Compound, System, Theory, Remark, ²⁷Al nuclear quadrupole coupling constant (NQCC) [MHz], Nuclear quadrupole coupling asymmetry η
alpha-alumina, "chromium incorporated on the aluminum sublattice, charge -2, spin 5/2, about C3 symmetry, nucleus: Al with 6 O at 1.80 to 2.10 Å, 2.87 Å from the atom with the most spin, mean of 3 alike", HSE06, "the sign means little, as η is near 1", -3.38, 0.92